We ran PBEsol on CaMnB4C4 (P4/m) and found that its density of states within about 0.2 eV of the Fermi level is 0.117 states/eV per atom, its spin polarisation near the Fermi level is -3.92 % and its largest spin moment on one atom is 4.127 μB.
When HfTi3Si3Ge (Pm) (+1% uniaxial strain along [001]) is calculated with rev-vdW-DF2, the density of states within about 0.2 eV of the Fermi level is 0.318 states/eV per atom.
When CSi7 (R3) is calculated with GFN1-xTB (tight binding), the density of states within about 0.2 eV of the Fermi level is 0.142 states/eV per atom.
We ran rev-vdW-DF2 on In2Ga (P-62m) (remark: doubtful) and found that its density of states within about 0.2 eV of the Fermi level is 0.431 states/eV per atom.
When AgInTcCl6 (R3) is calculated with LDA, the density of states within about 0.2 eV of the Fermi level is 0.787 states/eV per atom.
We ran r²SCAN+D3(BJ) on BiI (bismuth monoiodide) (Fm-3m) and found that its density of states within about 0.2 eV of the Fermi level is 0.802 states/eV per atom, its mean Fermi velocity is 11.03 10⁵ m/s and its energy relative to the C2/m structure is 665.2 meV/atom.
When AuSbAsBr (R3m) is calculated with TPSS, the density of states within about 0.2 eV of the Fermi level is 0.623 states/eV per atom and the mean Fermi velocity is 5.335 10⁵ m/s.
When LaScIr4 (F-43m) is calculated with optB88-vdW, the density of states within about 0.2 eV of the Fermi level is 0.606 states/eV per atom.
We ran WC on CdIn2SnO6 (P-6m2) and found that its density of states within about 0.2 eV of the Fermi level is 0.094 states/eV per atom.
We ran PBE on IrNiGe2 (Pmn21) (remark: doubtful) and found that its density of states within about 0.2 eV of the Fermi level is 0.193 states/eV per atom.
We ran PBE on In3NAs2 (P3m1) and found that its density of states within about 0.2 eV of the Fermi level is 0.123 states/eV per atom.
When MoRu (R-3m) is calculated with r²SCAN, the density of states within about 0.2 eV of the Fermi level is 0.978 states/eV per atom and the mean Fermi velocity is 5.751 10⁵ m/s.
When La2ScVO6 (P4/mmm) (lattice parameters set to La2ScAlO6 values) is calculated with PBE, the density of states within about 0.2 eV of the Fermi level is 0.280 states/eV per atom, the spin polarisation near the Fermi level is 89.68 % and the largest spin moment on one atom is 1.849 μB.
When Pd2Ni2GeSi3 (Pm) is calculated with vdW-DF-cx, the density of states within about 0.2 eV of the Fermi level is 0.342 states/eV per atom.
When Zn3CTe (Pmmm) is calculated with LDA, the density of states within about 0.2 eV of the Fermi level is 0.211 states/eV per atom.
When NiCu4Al5 (C2/m) (lattice parameters set to AgCu4Al5 values) is calculated with PBE, the density of states within about 0.2 eV of the Fermi level is 0.258 states/eV per atom.
When WMo2 (Fmmm) is calculated with PBEsol, the density of states within about 0.2 eV of the Fermi level is 0.540 states/eV per atom and the mean Fermi velocity is 7.777 10⁵ m/s.
When a two-dimensional crystal of VTe2 (vanadium ditelluride) (lattice parameters set to CrTe2 values) is calculated with LDA (remark: doubtful), the density of states within about 0.2 eV of the Fermi level is 0.795 states/eV per atom and the spin polarisation near the Fermi level is -15.66 %.
When GdRuNiSi2 (I-4m2) is calculated with LDA (VWN), the density of states within about 0.2 eV of the Fermi level is 0.544 states/eV per atom, the spin polarisation near the Fermi level is -1.19 % and the largest spin moment on one atom is 6.942 μB.
When Hg2AsF (P-6m2) (-1.5% (0001) biaxial strain) is calculated with LAK, the density of states within about 0.2 eV of the Fermi level is 0.243 states/eV per atom and the mean Fermi velocity is 6.579 10⁵ m/s.
We ran r²SCAN+rVV10 on W2GeSi3 (Cm) and found that its density of states within about 0.2 eV of the Fermi level is 0.080 states/eV per atom.
We ran PBEsol on RhGe (rhodium germanide) (F-43m) and found that its density of states within about 0.2 eV of the Fermi level is 0.410 states/eV per atom and its mean Fermi velocity is 8.098 10⁵ m/s.
We ran LDA on rock-salt ScN (Fm-3m) and found that its density of states within about 0.2 eV of the Fermi level is 0.035 states/eV per atom.
When SrAl2 (Fd-3m) (lattice parameters set to CaAl2 values) is calculated with r²SCAN, the density of states within about 0.2 eV of the Fermi level is 0.414 states/eV per atom.
We ran PBE on NaCl-type mercuric telluride and found that its density of states within about 0.2 eV of the Fermi level is 0.635 states/eV per atom, its mean Fermi velocity is 7.567 10⁵ m/s and its energy relative to the P3221 structure is 92.59 meV/atom.
We ran LDA on NiAs-type NiTe (P63/mmc) (remark: doubtful) and found that its density of states within about 0.2 eV of the Fermi level is 0.590 states/eV per atom and its mean Fermi velocity is 4.666 10⁵ m/s.
When SnReSTe3 (P3m1) (2 GPa) is calculated with LDA, the density of states within about 0.2 eV of the Fermi level is 0.588 states/eV per atom.
We ran PBEsol on FeCo5 (P2/m) (+2.4% shear strain between [010] and [001]) and found that its density of states within about 0.2 eV of the Fermi level is 1.046 states/eV per atom, its spin polarisation near the Fermi level is -65.14 %, its largest spin moment on one atom is 2.437 μB, its energy relative to the unstrained cell is 1.711 meV/atom and its shear stress is 2.171 GPa.
When PdNi3Si4 (Pm) is calculated with revPBE, the density of states within about 0.2 eV of the Fermi level is 0.294 states/eV per atom.
We ran LDA on Li2PbPBi (P4mm) and found that its density of states within about 0.2 eV of the Fermi level is 0.371 states/eV per atom.
When V4P (Pm-3m) is calculated with PBEsol (remark: doubtful), the density of states within about 0.2 eV of the Fermi level is 1.526 states/eV per atom.
When Li4SnSiAs4 (Amm2) (on the lattice of Li4SnSiP4) is calculated with LAK, the density of states within about 0.2 eV of the Fermi level is 0.173 states/eV per atom.